Simulation summary

Ti4GaSi7 [I-4m2] / r2SCAN meta-GGA / magnetization M: 0.00 μ_B/atom
NiRhP [P4/nmm], (101) surface, no spin / r²SCAN+rVV10 / WF: 4.81 eV
SrAlH5 [Ama2] / r²SCAN+rVV10 / crystallographic density Dx: 2.75 g/cm³ / energy relative to competing phases: 10 meV per atom / cohesive energy: 2.90 eV atom⁻¹
Ag₅Ga₅Te₆S₄ [#21] / r²SCAN+rVV10 / hydrogenic donor binding energy: 10.74 meV / effective Bohr radius of a hydrogenic donor: 57.4 Å / ε_static (point-charge screening): 11.7
Ti3WC4 [Pm-3m], (100) surface / PET-MAD / MLIP transition-state energy for H₂ dissociation on MLIP-relaxed structures: 0.67 eV / dissociative adsorption energy of H₂ with fragments on neighboring sites, relaxed and evaluated with a machine-learned potential: 0.51 eV
LuCuO2 [R-3m] / r2SCAN meta-GGA / formation energy from the elements: -2.56 eV atom⁻¹
Sc₂Pt₂Hg [#99] / r²SCAN+rVV10 / crystallographic density Dx: 12.34 g/cm³ / cohesive energy: 5.26 eV atom⁻¹ / D(EF): 0.491 per eV per atom
Si: silicon with 2 B and 1 Pt added, and 1 Si removed, in charge state −2, structure 70bada / PBEsol / E_rel (start = 0): -1.26 eV